DFT results

When an O atom (bonded to 3 Ga; 3.78 Å from the defect) at interstitial H (charge +1; as a hydroxyl; nearest metals Ga at 2.3 Å, Zn at 2.4 Å, Zn at 2.4 Å, Ga at 2.7 Å and Ga at 3.0 Å) in amorphous 1:4:1 indium-gallium-zinc oxide is calculated with r2SCAN (remark: not checked against measurements; a learned potential made the glass; without the cell's charged background, about 0.2 eV higher per unit of positive charge; with the core hole its sign may differ), the initial-state ΔBE(O 1s) vs. the O mean in the defect-free film is 0.85 eV and the O 1s binding energy shift in the initial-state approximation, relative to the same atom without the defect is 0.52 eV.